Compound & Space group & System & Theory & Remark & Substitution energy [eV] \\
\hline
RuBa2LiO6 & Fm-3m, cubic & substitutional Sr impurity at the Ba site (Sr_Ba), 1 in 8 & BLYP & doubtful: it includes the strain energy of another functional's geometry & 0.08 \\